With DFT-HSE06, we obtain for substitutional Ru on the Al site (Ru_Al) in sapphire (aluminum(III) oxide) (charge -2, spin 1/2, about C1 symmetry, nucleus: Al with 6 O at 1.75 to 2.02 Å, 3.53 Å from the atom with the most spin) (remark: this charge is never the stable one; the isotropic part lacks core polarization) a principal ²⁷Al hyperfine value (smallest in size) of 3.48 MHz, a principal ²⁷Al hyperfine value (middle in size) of 4.32 MHz and a principal ²⁷Al hyperfine value (largest in size) of 5.89 MHz.
Calculations on Si on Al's site next to a vacancy of Al in wurtzite AlN [P63mc] (charge 0, spin 1, about C1 symmetry, nucleus: Al with 4 N at 1.87 to 1.89 Å, 3.79 Å from the atom with the most spin, mean of 2 alike) with DFT-HSE06 (remark: the isotropic part lacks core polarization) yield a principal ²⁷Al hyperfine value (smallest in size) of -12.8 MHz, a principal ²⁷Al hyperfine value (middle in size) of -14.4 MHz and a principal ²⁷Al hyperfine value (largest in size) of -14.6 MHz.